We ran ωB97X-D3(BJ) on the formation of Sn(SiClF2)Cl3 from SnCl4 and SiF2 via gas-phase insertion and found that its Hirshfeld charge on the Sn in the product is 0.45 e and its Hirshfeld charge on the Si in the product is 0.43 e.
When the reaction Ru(tmm)(CO)3 → Ru(tmm)(CO)2* + CO* (Ru(tmm)(CO)3 = tricarbonyl(trimethylenemethane)ruthenium) at a full inhibitor layer of CF3COOH (bound by CF3COOH → C2O2F3* + ½ H2; 6.3 per nm²) on clean Ru(0001) (A = 1.57 nm², P = 10 Pa) is calculated with transition-state theory on r²SCAN+rVV10 (remark: not checked against measurements; a structure isn't fully relaxed; a surface atom is drawn up, over an unknown barrier; from a constrained structure, not a true saddle; its electronic state is in doubt; other bonds change too; the inhibitors move aside, over an unknown barrier; the top may be a constrained point on the way into the layer; with estimated vibrations), the log10 of the prefactor of the reaction from the adsorbed state in s⁻¹ (250 °C) is 12.5 and the log10 of the rate constant of the reaction from the adsorbed state in s⁻¹ (250 °C) is -45.1.
We ran HISS on H_i in a-In-Ga-Zn-O (In:Ga:Zn = 5:1:3) (Δμ = 0 relative to ½H2, EF = CBM, sample 4 with 168 atoms) (remark: a learned potential made the glass; not checked against measurements; includes a lasting rearrangement of the glass) and found that its formation energy at the most stable site (charge -1, as a hydroxyl beside two trapped electrons) is 0.15 eV.
We ran r²SCAN ΔSCF on r²SCAN+rVV10 geometries on an O atom (in C4MoO4; bonded to C; O-C 1.14 Å; one of 2 alike) of reacted Mo(CO)6 (split into C4MoO4 (on Ir) and 2 × CO (on Ir)) on clean Ir(111) (at a coverage of 0.98/nm²) (remark: its lab check passed, but had no case like this; other products may be lower) and found that its core-level O 1s binding energy (from the Fermi level, calibrated to one measured line) is 531.97 eV.
We ran transition-state theory on HSE06-D3(BJ)//r²SCAN+rVV10 with a ωB97M-V cluster correction on the reaction O-H* + Si2H6 → O-SiH2(SiH3)* + H2 (first ligand exchange) on SiO2(101) (α-cristobalite, 4.9 single silanols/nm²) (simulation cell of area 1.63 nm²) (remark: r2SCAN+rVV10 missed its lab check on barriers) and found that its log10 of the rate of crossing the barrier in s⁻¹ (from the gas at 1 Torr, per free site, 100 °C) is -16.6, its log10 of the rate of crossing the barrier in s⁻¹ (from the gas at 1 Torr, per free site, 200 °C) is -12.8, its log10 of the rate of crossing the barrier in s⁻¹ (from the gas at 1 Torr, per free site, 300 °C) is -10.3, its log10 of the rate of crossing the barrier in s⁻¹ (from the gas at 1 Torr, per free site, 400 °C) is -8.5, its log10 of the rate constant of crossing the barrier in s⁻¹ (from the adsorbed state, 100 °C) is -11.2 and its log10 of the rate constant of crossing the barrier in s⁻¹ (from the adsorbed state, 200 °C) is -6.5.
When loss of a C atom from CNH* to the Si-terminated NbSi2(10-12) surface, leaving NH* + C* is calculated with r²SCAN+rVV10//rev-vdW-DF2 (remark: not checked against measurements; the surface itself rearranges), the reaction energy (each species adsorbed separately) is -0.41 eV.
We ran LC-ωPBE-D3(BJ)/SMD//B3LYP-D4 with no outer waters and a literature proton hydration energy on the reaction [In(HSO4)(H2O)5]²⁺ ⇌ [In(SO4)(H2O)5]⁺ + H⁺ in aqueous solution (ligand, in any protonation state: sulfate) (remark: the same calculation in ωB97M-V/SMD missed its lab check; the method's mean absolute error on like measurements is 4.1 log units) and found that its pKa at 25 °C is -6.9.
When an F atom (in F4H2NW; bonded to W) of the adsorbed product of the step N-WF5* + NH3 → N-WF4(NH2)* + HF (earlier: WF6 binds at N-H and loses F as HF) on β-Si3N4 (0001) facet functionalized with NH2 at 6.0/nm² and NH at 6.0/nm² (at a coverage of 0.67/nm²) is calculated with HSE06 ΔSCF on r²SCAN+rVV10 geometries (remark: not checked against measurements; the product may have lower forms), the core-level F 1s binding-energy shift (relative to F bonded to W in gaseous WF6) is -6.14 eV.
We ran r²SCAN with half a core hole on an O atom (neighbours Zn at 1.93 Å (which has 4 O), Zn at 2.01 Å (4 O), In at 2.17 Å (5 O), In at 2.43 Å (5 O)) in low-density amorphous InGaZnO4 (5.53 g/cm³) (quenched, defect-free, sample ID 1, 1 eV broadening applied, energy calibrant: measured ZnO peak) (remark: such values missed their lab check; a learned potential made the glass) and found that its onset of the O K-edge absorption (where the cross-section reaches 0.25 Mb) is 531.33 eV, its centroid of the O K-edge absorption (over 528 to 548 eV) is 538.30 eV and its peak energy of the O K-edge absorption (the only peak) is 536.2 eV.
When SiCl3F adsorbed on Co/Si-terminated CoSi(100) is calculated with optB88-vdW//rev-vdW-DF2 (remark: the same calculation in rev-vdW-DF2 missed its lab check), the adsorption energy (negative if bound) is -0.67 eV and the formation energy (against HF(g), SiH4(g), HCl(g) and H2(g)) is -4.44 eV.
We ran r2SCAN meta-GGA on near-interfacial V_O in an amorphous HfO2/Al2O3 bilayer, both layers amorphous (0.1 Å into the amorphous Al2O3 from interface 1, total charge +2, reaction: H in the O vacancy + H on a nearby anion → the vacancy + H2) (remark: one path at one site in one model; not checked against measurements) and found that its reaction energy (final less initial state) is -0.39 eV.
When the band of the O-H stretch of OH bonded to Ga (3 modes per cell) on GaN(0001), with OH on three in four of the top Ga atoms and H2O on the rest (1.0 nm² cell) is calculated with DFT (PBEsol) (remark: not checked against measurements; the slab has an unscreened polarization field), the infrared intensity (per cell, field normal to the surface) is 25 km/mol.
We ran DFT-LDA on wurtzite AlN alloyed with Zn and Zr at 25% and 25% of the cation sites, respectively (σ = 0, single SQS configuration, Al24Zn12Zr12N48) (remark: the same calculation in HSE06 missed its lab check) and found that its theoretical band gap (counting any defect levels) is 1.63 eV.
When the initial uptake of tricarbonyl(trimethylenemethane)ruthenium after the inhibitor acetic acid (100 Pa; a layer with a one-molecule gap in each cell wherever it stays) on bare Ru(0001) as against amorphous HfO2 with 6.7 × 10¹⁴ OH/cm² (precursor pressure of 10 Pa) is calculated with transition-state theory on optB88-vdW//r²SCAN+rVV10 (no better than guessing on published processes) (remark: r2SCAN+rVV10 missed its lab check on sticking probabilities; first steps on ideal surfaces, not a film's selectivity; one patch of a glass that a learned potential made; this approach missed its lab check on selectivity; uptake on HfO2 may be too high; uptake on Ru(0001) is rough), the log10 of the uptake rate on Ru(0001) over that on HfO2 (350 °C) is -5.6.
We ran DD-r²SCAN on Li on Be's site in wurtzite BeO (space group P63mc) (in its lowest form at each charge) (remark: not checked against measurements) and found that its lowest principal value of the elastic dipole (positive if it expands the crystal) (charge -1, Fermi level at the valence band top) is 2.5 eV, its middle principal value of the elastic dipole (positive if it expands the crystal) (charge -1, Fermi level at the valence band top) is 9.9 eV and its highest principal value of the elastic dipole (positive if it expands the crystal) (charge -1, Fermi level at the valence band top) is 9.9 eV.
We ran r²SCAN+rVV10 on the reaction Ru(CO)3(tmm·H)* + H2 → Ru(CO)2(tmm·H)(H2)* + CO on amorphous Al2O3 with 7.2 OH per nm², carrying the product of O-H* + Ru(tmm)(CO)3 → O-Ru(CO)3(tmm·H)* (1.11 nm² cell) (remark: one patch of a glass that a learned potential made; the precursor's own reaction is doubtful; the saddle covers only part of the step; the saddle may be that of another motion; the slab has a lower form) and found that its Bader charge of the reacting Ru atom at the transition state is 0.98 e and its Bader charge of the reacting C atom at the transition state is 1.20 e.
We ran r²SCAN+rVV10 on polar orthorhombic (Pca21) HfO2 with Y on 6.25% of the cation sites and compensating vacancies on 1.56% of the O sites (stress-free, one quasi-random Hf30Y2O63 cell) and found that its volume per cation site is 33.48 Å³ and its mean polar displacement of the anions from their fluorite sites is 0.271 Å.
We ran DFT (PBEsol) on cation-deficient wurtzite Zn0.67Mg0.33O with 2.08% of cation sites vacant to compensate Ge on 2.08% of cation sites (σ = 0, single SQS configuration, Zn30Mg16GeO48) (remark: the same calculation in r2SCAN+rVV10 missed its lab check) and found that its optical permittivity perpendicular to c is 4.08 and its optical permittivity along c is 4.16.
We ran PBEsol + Boltzmann transport with a constant relaxation time on LaRh3 (space group P6_3/mmc) (geometry optimized at the r²SCAN level) (remark: the same calculation in r2SCAN missed its lab check on Hall coefficients for a constant mean free path) and found that its ordinary weak-field Hall coefficient at 295 K (negative if electron-like) (field along a) is -2.37 ×10⁻¹⁰ m³/C, its ordinary weak-field Hall coefficient at 295 K (negative if electron-like) (field along c) is 1.12 ×10⁻¹⁰ m³/C and its ordinary weak-field Hall coefficient at 295 K (negative if electron-like) (averaged over directions) is -1.21 ×10⁻¹⁰ m³/C.
When polar orthorhombic ZrO2 (space group Pca2_1) with 3.12% of the cations replaced by Gd and 3.12% by Ta (fully relaxed, one Zr30GdTaO64 SQS, uniform switching through the tetragonal P4_2/nmc structure) is calculated with DFT-LDA (remark: not checked against measurements), the switching barrier is 35.8 meV per formula unit, the energy of the reversed state relative to the start, with the dopants left in place is -2.2 meV per formula unit and the spontaneous polarization (half the charge switched along c) is 56.1 μC/cm².
When the elementary step AlH2(N(CH3)2)* → AlH(N(CH3)2)* + H* over the Al-terminated Al3Ti(110) slab is calculated with optB88-vdW//rev-vdW-DF2 (remark: this method puts whole depositions too far uphill), the reaction energy (each species adsorbed separately) is 0.09 eV.
We ran r2SCAN meta-GGA on self-trapped holes (a peroxide at charge +2) in amorphous In-Ga-Zn oxide (In:Ga:Zn = 1:4:1) (on atoms within a few Å of an O site at the top of the valence band, originally bonded to Ga at 1.82 Å, Ga at 1.91 Å, In at 2.10 Å, Fermi level at the conduction band minimum, against the perfect film) (remark: a learned potential made the glass; not checked against measurements, and a related check on crystals missed; one site in one model; includes a lasting rearrangement of the glass) and found that its formation energy (charge +2) is 3.49 eV.
When gaseous Rh(O)H⁻ (doublet, anion of: hydridooxorhodium) is calculated with ωB97X-D3(BJ) (remark: a ground state's spin is unsure), the Rh-O distance is 1.711 Å, the Rh-H distance is 1.598 Å and the H-Rh-O angle is 116 degrees.
We ran r²SCAN ΔSCF on r²SCAN+rVV10 geometries on a C atom (in C5H8O2; bonded to 2 C and O) of reacted acetylacetone (enol) (inserted into a surface Si-Si bond) on OH/H-terminated Si(100)-(2×1) (one of each per dimer, all OH on the same side of the dimer row) (at a coverage of 0.85/nm²) (remark: other products may be lower) and found that its core-level C 1s binding energy (from the vacuum level of the adsorbate-free surface, calibrated to one measured line) is 290.64 eV.